Computed values

thermal ALD of W on W(110) from W((CH3)3CN)2(N(CH3)2)2, then chd, doses: 10 Pa for 2 s then 100 Pa for 10 s, with 5 s purges, chd: 1,3-cyclohexadiene / a mean-field microkinetic model on optB88-vdW//rev-vdW-DF2 (worse than guessing on published processes) (remark: this model missed its lab check; the model has no sink for the precursor's carbon, so any that stays limits growth; no growth of W, with solid WC favoured; that may be false, as this functional puts deposition too far uphill) / net number of W atoms deposited per unit area per cycle at 300 °C: 0.00 atoms/nm² / net number of W atoms deposited per unit area per cycle at 400 °C: 0.00 atoms/nm²